Simulation summary

DFT (r2SCAN) run on TlGaAl2S5 (space group Pna21, No. 33), temperature: 300 finished: maximum directional lattice thermal conductivity at 300 K from the Boltzmann transport equation with r2SCAN = 0.60 W/m-K, directionally averaged lattice thermal conductivity κ_l at 300 K for a monoisotopic composition (Peierls–Boltzmann equation, r2SCAN) = 0.48 W/m-K, relative weight of four-phonon processes in the scattering of heat-conducting phonons at 300 K (r2SCAN Boltzmann transport) = 23.0 %, MFP below which phonons contribute 50% of κ_lat at 300 K (r²SCAN, BTE) = 1.3 nm, r2SCAN phonon thermal conductivity in the a direction at 300 K from Boltzmann transport theory = 0.36 W/m-K, κ_ph(300 K) parallel to b from the Peierls–Boltzmann equation at the r²SCAN level = 0.45 W/m-K
DFT (r2SCAN) run on ordered Mg0.75Zn0.25O (space group Pm-3m, No. 221), temperature: 300, grain: 20 finished: maximum directional lattice thermal conductivity at 300 K from the Boltzmann transport equation with r2SCAN = 23.00 W/m-K, directionally averaged lattice thermal conductivity κ_l at 300 K for a monoisotopic composition (Peierls–Boltzmann equation, r2SCAN) = 23.87 W/m-K, relative weight of four-phonon processes in the scattering of heat-conducting phonons at 300 K (r2SCAN Boltzmann transport) = 8.9 %, MFP below which phonons contribute 50% of κ_lat at 300 K (r²SCAN, BTE) = 146.8 nm, r2SCAN phonon thermal conductivity in the a direction at 300 K from Boltzmann transport theory = 23.00 W/m-K, κ_ph(300 K) parallel to b from the Peierls–Boltzmann equation at the r²SCAN level = 23.00 W/m-K
DFT (r2SCAN) run on CuHg2InS4 (space group I-42m, No. 121), temperature: 300 (remark: without scattering by electrons) finished: maximum directional lattice thermal conductivity at 300 K from the Boltzmann transport equation with r2SCAN = 1.87 W/m-K, directionally averaged lattice thermal conductivity κ_l at 300 K for a monoisotopic composition (Peierls–Boltzmann equation, r2SCAN) = 1.56 W/m-K, r2SCAN phonon thermal conductivity in the a direction at 300 K from Boltzmann transport theory = 1.87 W/m-K, κ_ph(300 K) parallel to b from the Peierls–Boltzmann equation at the r²SCAN level = 1.87 W/m-K, c-axis phonon thermal conductivity κ_ph at T = 300 K (Boltzmann transport equation, r²SCAN meta-GGA) = 0.94 W/m-K
DFT (r2SCAN) run on MgTi(BO3)2 (space group R-3), temperature: 300 finished: maximum directional lattice thermal conductivity at 300 K from the Boltzmann transport equation with r2SCAN = 14.43 W/m-K, directionally averaged lattice thermal conductivity κ_l at 300 K for a monoisotopic composition (Peierls–Boltzmann equation, r2SCAN) = 13.18 W/m-K, relative weight of four-phonon processes in the scattering of heat-conducting phonons at 300 K (r2SCAN Boltzmann transport) = 4.6 %, MFP below which phonons contribute 50% of κ_lat at 300 K (r²SCAN, BTE) = 24.9 nm, r2SCAN phonon thermal conductivity in the a direction at 300 K from Boltzmann transport theory = 14.43 W/m-K, κ_ph(300 K) parallel to b from the Peierls–Boltzmann equation at the r²SCAN level = 14.43 W/m-K
r2SCAN+rVV10 run on K3InSb2 (space group Ibam, No. 72), temperature: 300 finished: maximum directional lattice thermal conductivity at 300 K from the Boltzmann transport equation with r2SCAN = 0.73 W/m-K, directionally averaged lattice thermal conductivity κ_l at 300 K for a monoisotopic composition (Peierls–Boltzmann equation, r2SCAN) = 0.65 W/m-K, relative weight of four-phonon processes in the scattering of heat-conducting phonons at 300 K (r2SCAN Boltzmann transport) = 13.0 %, MFP below which phonons contribute 50% of κ_lat at 300 K (r²SCAN, BTE) = 10.0 nm, r2SCAN phonon thermal conductivity in the a direction at 300 K from Boltzmann transport theory = 0.51 W/m-K, κ_ph(300 K) parallel to b from the Peierls–Boltzmann equation at the r²SCAN level = 0.70 W/m-K
r2SCAN+rVV10 run on ZnBeS2 (space group I-42d), temperature: 300 finished: maximum directional lattice thermal conductivity at 300 K from the Boltzmann transport equation with r2SCAN = 22.55 W/m-K, directionally averaged lattice thermal conductivity κ_l at 300 K for a monoisotopic composition (Peierls–Boltzmann equation, r2SCAN) = 23.59 W/m-K, relative weight of four-phonon processes in the scattering of heat-conducting phonons at 300 K (r2SCAN Boltzmann transport) = 7.2 %, MFP below which phonons contribute 50% of κ_lat at 300 K (r²SCAN, BTE) = 262.2 nm, r2SCAN phonon thermal conductivity in the a direction at 300 K from Boltzmann transport theory = 22.55 W/m-K, κ_ph(300 K) parallel to b from the Peierls–Boltzmann equation at the r²SCAN level = 22.55 W/m-K
DFT (r2SCAN) run on CaPbZr2O6 (space group Pmc21), temperature: 300 finished: maximum directional lattice thermal conductivity at 300 K from the Boltzmann transport equation with r2SCAN = 1.52 W/m-K, directionally averaged lattice thermal conductivity κ_l at 300 K for a monoisotopic composition (Peierls–Boltzmann equation, r2SCAN) = 1.40 W/m-K, relative weight of four-phonon processes in the scattering of heat-conducting phonons at 300 K (r2SCAN Boltzmann transport) = 13.9 %, MFP below which phonons contribute 50% of κ_lat at 300 K (r²SCAN, BTE) = 1.8 nm, r2SCAN phonon thermal conductivity in the a direction at 300 K from Boltzmann transport theory = 1.22 W/m-K, κ_ph(300 K) parallel to b from the Peierls–Boltzmann equation at the r²SCAN level = 1.44 W/m-K
DFT (r2SCAN) run on Cu3In9Se14 (space group P1, No. 1), temperature: 300 finished: maximum directional lattice thermal conductivity at 300 K from the Boltzmann transport equation with r2SCAN = 1.61 W/m-K, directionally averaged lattice thermal conductivity κ_l at 300 K for a monoisotopic composition (Peierls–Boltzmann equation, r2SCAN) = 1.50 W/m-K, relative weight of four-phonon processes in the scattering of heat-conducting phonons at 300 K (r2SCAN Boltzmann transport) = 9.4 %, MFP below which phonons contribute 50% of κ_lat at 300 K (r²SCAN, BTE) = 115.2 nm, r2SCAN phonon thermal conductivity in the a direction at 300 K from Boltzmann transport theory = 1.41 W/m-K, κ_ph(300 K) parallel to b from the Peierls–Boltzmann equation at the r²SCAN level = 1.55 W/m-K
r2SCAN+rVV10 run on CsBaP (space group Pnma, No. 62), temperature: 300 finished: maximum directional lattice thermal conductivity at 300 K from the Boltzmann transport equation with r2SCAN = 1.49 W/m-K, directionally averaged lattice thermal conductivity κ_l at 300 K for a monoisotopic composition (Peierls–Boltzmann equation, r2SCAN) = 1.22 W/m-K, relative weight of four-phonon processes in the scattering of heat-conducting phonons at 300 K (r2SCAN Boltzmann transport) = 14.8 %, MFP below which phonons contribute 50% of κ_lat at 300 K (r²SCAN, BTE) = 19.4 nm, r2SCAN phonon thermal conductivity in the a direction at 300 K from Boltzmann transport theory = 0.96 W/m-K, κ_ph(300 K) parallel to b from the Peierls–Boltzmann equation at the r²SCAN level = 1.49 W/m-K
DFT (r2SCAN) run on ScSbO4 (space group Pnc2, No. 30) finished: maximum directional lattice thermal conductivity at 300 K from the Boltzmann transport equation with r2SCAN = 19.66 W/m-K, κ_lat/α_linear (r2SCAN, 300 K) = 4.43 MW/m
DFT (r2SCAN) run on YFe3RhAs12 (space group P21/m, No. 11) finished: maximum directional lattice thermal conductivity at 300 K from the Boltzmann transport equation with r2SCAN = 1.95 W/m-K
r2SCAN+rVV10 run on half-Heusler TiNiGe (space group F-43m, No. 216), temperature: 300, grain: 20 finished: maximum directional lattice thermal conductivity at 300 K from the Boltzmann transport equation with r2SCAN = 26.83 W/m-K, directionally averaged lattice thermal conductivity κ_l at 300 K for a monoisotopic composition (Peierls–Boltzmann equation, r2SCAN) = 30.93 W/m-K, relative weight of four-phonon processes in the scattering of heat-conducting phonons at 300 K (r2SCAN Boltzmann transport) = 3.6 %, MFP below which phonons contribute 50% of κ_lat at 300 K (r²SCAN, BTE) = 50.7 nm, r2SCAN phonon thermal conductivity in the a direction at 300 K from Boltzmann transport theory = 26.83 W/m-K, κ_ph(300 K) parallel to b from the Peierls–Boltzmann equation at the r²SCAN level = 26.83 W/m-K